Task: estimate the r2SCAN result for MgZn$_{13}$ (No. 226).
Answer: interband imaginary permittivity ε″ at 0.5 eV 55, interband imaginary permittivity ε″ at 0.75 eV 48, interband imaginary permittivity ε″ at 1 eV 56, interband imaginary permittivity ε″ at 1.25 eV 74, interband imaginary permittivity ε″ at 1.5 eV 98 and interband imaginary permittivity ε″ at 2 eV 53

Q: What does r2SCAN give for Ca$_2$CuGa$_3$Ge$_4$ (No. 115)?
A: The interband imaginary permittivity ε″ at 0.5 eV is 41, the interband imaginary permittivity ε″ at 0.75 eV is 22, the interband imaginary permittivity ε″ at 1 eV is 22, the interband imaginary permittivity ε″ at 1.25 eV is 15, the interband imaginary permittivity ε″ at 1.5 eV is 12 and the interband imaginary permittivity ε″ at 2 eV is 23.

Task: estimate the r2SCAN+rVV10 result for BaAg$_3$Sb$_2$ (No. 12).
Answer: interband imaginary permittivity ε″ at 0.5 eV 17, interband imaginary permittivity ε″ at 0.75 eV 11, interband imaginary permittivity ε″ at 1 eV 11, interband imaginary permittivity ε″ at 1.25 eV 11, interband imaginary permittivity ε″ at 1.5 eV 14 and interband imaginary permittivity ε″ at 2 eV 14

Q: What does r2SCAN give for Y2CuS4 (P21/m)?
A: The interband imaginary permittivity ε″ at 0.5 eV is 0.00, the interband imaginary permittivity ε″ at 0.75 eV is 0.00, the interband imaginary permittivity ε″ at 1 eV is 0.11, the interband imaginary permittivity ε″ at 1.25 eV is 0.41, the interband imaginary permittivity ε″ at 1.5 eV is 0.95 and the interband imaginary permittivity ε″ at 2 eV is 1.6.

Q: What does r2SCAN give for Au$_2$HfIn (No. 123)?
A: The interband imaginary permittivity ε″ at 3 eV is 16 and the interband imaginary permittivity ε″ at 5 eV is 7.3.

Task: estimate the r2SCAN result for TaPt$_{12}$Sn$_3$ (No. 123).
Answer: interband imaginary permittivity ε″ at 3 eV 22 and interband imaginary permittivity ε″ at 5 eV 8.9

Task: estimate the r2SCAN result for BaCa$_2$LaCu (No. 123).
Answer: interband imaginary permittivity ε″ at 3 eV 4.5 and interband imaginary permittivity ε″ at 5 eV 3.3

Q: What does r2SCAN give for Sc$_4$Mg (No. 87)?
A: The interband imaginary permittivity ε″ at 3 eV is 8.9 and the interband imaginary permittivity ε″ at 5 eV is 3.4.

Q: What does r2SCAN give for Mg$_5$InGa (No. 15)?
A: The interband imaginary permittivity ε″ at 3 eV is 6.3 and the interband imaginary permittivity ε″ at 5 eV is 1.1.

Q: What does r2SCAN give for Rh$_6$PdPt (No. 123)?
A: The interband imaginary permittivity ε″ at 3 eV is 15 and the interband imaginary permittivity ε″ at 5 eV is 3.8.

Q: What does r2SCAN give for La$_2$Rh$_4$AgSb$_3$ (No. 115)?
A: The interband imaginary permittivity ε″ at 0.5 eV is 43, the interband imaginary permittivity ε″ at 0.75 eV is 40, the interband imaginary permittivity ε″ at 1 eV is 35, the interband imaginary permittivity ε″ at 1.25 eV is 24, the interband imaginary permittivity ε″ at 1.5 eV is 18 and the interband imaginary permittivity ε″ at 2 eV is 15.

Q: What does r2SCAN give for TiCrPt$_6$ (No. 123)?
A: The interband imaginary permittivity ε″ at 0.5 eV is 72, the interband imaginary permittivity ε″ at 0.75 eV is 51, the interband imaginary permittivity ε″ at 1 eV is 37, the interband imaginary permittivity ε″ at 1.25 eV is 50, the interband imaginary permittivity ε″ at 1.5 eV is 45 and the interband imaginary permittivity ε″ at 2 eV is 31.

Task: estimate the r2SCAN result for AcTiAsO$_2$ (No. 63).
Answer: interband imaginary permittivity ε″ at 0.5 eV 12, interband imaginary permittivity ε″ at 0.75 eV 12, interband imaginary permittivity ε″ at 1 eV 8.4, interband imaginary permittivity ε″ at 1.25 eV 6.5, interband imaginary permittivity ε″ at 1.5 eV 5.9 and interband imaginary permittivity ε″ at 2 eV 6.1

Task: estimate the r2SCAN result for Zr$_2$Pd$_2$CuAuIn$_2$ (No. 115).
Answer: interband imaginary permittivity ε″ at 0.5 eV 28, interband imaginary permittivity ε″ at 0.75 eV 27, interband imaginary permittivity ε″ at 1 eV 27, interband imaginary permittivity ε″ at 1.25 eV 25, interband imaginary permittivity ε″ at 1.5 eV 21 and interband imaginary permittivity ε″ at 2 eV 11

Task: estimate the r2SCAN result for Ca$_2$Mg$_{12}$Al$_7$ (No. 147).
Answer: interband imaginary permittivity ε″ at 3 eV 8.7 and interband imaginary permittivity ε″ at 5 eV 1.7

Task: estimate the r2SCAN result for TiPtCu$_2$ (No. 11).
Answer: interband imaginary permittivity ε″ at 0.5 eV 40, interband imaginary permittivity ε″ at 0.75 eV 37, interband imaginary permittivity ε″ at 1 eV 30, interband imaginary permittivity ε″ at 1.25 eV 25, interband imaginary permittivity ε″ at 1.5 eV 23 and interband imaginary permittivity ε″ at 2 eV 26

Task: estimate the r2SCAN result for Pt$_4$Au$_5$ (No. 139).
Answer: interband imaginary permittivity ε″ at 0.5 eV 60, interband imaginary permittivity ε″ at 0.75 eV 40, interband imaginary permittivity ε″ at 1 eV 38, interband imaginary permittivity ε″ at 1.25 eV 32, interband imaginary permittivity ε″ at 1.5 eV 26 and interband imaginary permittivity ε″ at 2 eV 19

Task: estimate the r2SCAN result for Nb$_6$Mo$_5$Ir (No. 71).
Answer: interband imaginary permittivity ε″ at 3 eV 22 and interband imaginary permittivity ε″ at 5 eV 19

Q: What does r2SCAN give for CrNi$_4$Cu (No. 123)?
A: The interband imaginary permittivity ε″ at 0.5 eV is 132, the interband imaginary permittivity ε″ at 0.75 eV is 79, the interband imaginary permittivity ε″ at 1 eV is 54, the interband imaginary permittivity ε″ at 1.25 eV is 40, the interband imaginary permittivity ε″ at 1.5 eV is 34 and the interband imaginary permittivity ε″ at 2 eV is 22.

Q: What does r2SCAN give for Mg$_6$CuIn (No. 139)?
A: The interband imaginary permittivity ε″ at 3 eV is 3.7 and the interband imaginary permittivity ε″ at 5 eV is 1.2.

Q: What does r2SCAN give for LaAu3Bi (Cmcm)?
A: The interband imaginary permittivity ε″ at 0.5 eV is 65, the interband imaginary permittivity ε″ at 0.75 eV is 44, the interband imaginary permittivity ε″ at 1 eV is 37, the interband imaginary permittivity ε″ at 1.25 eV is 30, the interband imaginary permittivity ε″ at 1.5 eV is 22 and the interband imaginary permittivity ε″ at 2 eV is 18.

Task: estimate the r2SCAN result for V$_3$Zn$_2$N (No. 213).
Answer: interband imaginary permittivity ε″ at 0.5 eV 83, interband imaginary permittivity ε″ at 0.75 eV 48, interband imaginary permittivity ε″ at 1 eV 41, interband imaginary permittivity ε″ at 1.25 eV 39, interband imaginary permittivity ε″ at 1.5 eV 32 and interband imaginary permittivity ε″ at 2 eV 21

Task: estimate the r2SCAN result for Sc$_5$As$_4$S (No. 71).
Answer: interband imaginary permittivity ε″ at 0.5 eV 1.9, interband imaginary permittivity ε″ at 0.75 eV 1.5, interband imaginary permittivity ε″ at 1 eV 3.0, interband imaginary permittivity ε″ at 1.25 eV 6.9, interband imaginary permittivity ε″ at 1.5 eV 8.5 and interband imaginary permittivity ε″ at 2 eV 10

Task: estimate the r2SCAN result for DyAl (Pbcm).
Answer: interband imaginary permittivity ε″ at 3 eV 13 and interband imaginary permittivity ε″ at 5 eV 8.0

Task: estimate the r2SCAN result for Fe$_7$Ir (No. 123).
Answer: interband imaginary permittivity ε″ at 0.5 eV 57, interband imaginary permittivity ε″ at 0.75 eV 41, interband imaginary permittivity ε″ at 1 eV 34, interband imaginary permittivity ε″ at 1.25 eV 31, interband imaginary permittivity ε″ at 1.5 eV 27 and interband imaginary permittivity ε″ at 2 eV 21

Task: estimate the r2SCAN result for Sr$_3$Al$_4$ (No. 63).
Answer: interband imaginary permittivity ε″ at 0.5 eV 67, interband imaginary permittivity ε″ at 0.75 eV 37, interband imaginary permittivity ε″ at 1 eV 22, interband imaginary permittivity ε″ at 1.25 eV 24, interband imaginary permittivity ε″ at 1.5 eV 24 and interband imaginary permittivity ε″ at 2 eV 16

Task: estimate the r2SCAN result for SrLaMg$_2$ (No. 225).
Answer: interband imaginary permittivity ε″ at 0.5 eV 53, interband imaginary permittivity ε″ at 0.75 eV 44, interband imaginary permittivity ε″ at 1 eV 22, interband imaginary permittivity ε″ at 1.25 eV 15, interband imaginary permittivity ε″ at 1.5 eV 22 and interband imaginary permittivity ε″ at 2 eV 13

Q: What does r2SCAN give for Li$_2$BaAl$_2$Ge$_2$ (No. 166)?
A: The interband imaginary permittivity ε″ at 3 eV is 22 and the interband imaginary permittivity ε″ at 5 eV is 5.8.

Q: What does r2SCAN give for YPd$_2$Si$_2$ (No. 139)?
A: The interband imaginary permittivity ε″ at 0.5 eV is 35, the interband imaginary permittivity ε″ at 0.75 eV is 35, the interband imaginary permittivity ε″ at 1 eV is 30, the interband imaginary permittivity ε″ at 1.25 eV is 20, the interband imaginary permittivity ε″ at 1.5 eV is 14 and the interband imaginary permittivity ε″ at 2 eV is 11.

Task: estimate the r2SCAN result for La2Pd2SbP (P-6m2).
Answer: interband imaginary permittivity ε″ at 3 eV 12 and interband imaginary permittivity ε″ at 5 eV 7.4

Task: estimate the r2SCAN+rVV10 result for PtAuBi6 (R-3).
Answer: interband imaginary permittivity ε″ at 3 eV 13 and interband imaginary permittivity ε″ at 5 eV 5.0

Task: estimate the r2SCAN result for Y$_3$Rh$_3$Ga (No. 63).
Answer: interband imaginary permittivity ε″ at 0.5 eV 70, interband imaginary permittivity ε″ at 0.75 eV 56, interband imaginary permittivity ε″ at 1 eV 38, interband imaginary permittivity ε″ at 1.25 eV 25, interband imaginary permittivity ε″ at 1.5 eV 20 and interband imaginary permittivity ε″ at 2 eV 16